indium gallium aluminum arsenide In2GaAlAs4 (P2221, no. 17) by r2SCAN meta-GGA → volume 25.4 Å³ per atom
SmIrIn intermetallic (Pnma, no. 62) by r2SCAN meta-GGA → volume 21.9 Å³ per atom
SrSiO3 (Pm-3m) by r2SCAN meta-GGA → density-of-states mass of the electrons 0.34 mₑ, density-of-states mass of the holes 4.28 mₑ, electrons' least distance to the next band, among the states near their edge 2.62 eV, electron mass in the lightest direction 0.34 mₑ, electron mass in the heaviest direction 0.34 mₑ, distance from the electrons' edge to the other spin's 0.00 eV
HfNi2Pt intermetallic (Cmcm, no. 63) by r2SCAN meta-GGA → magnetic moment 0.00 μB per atom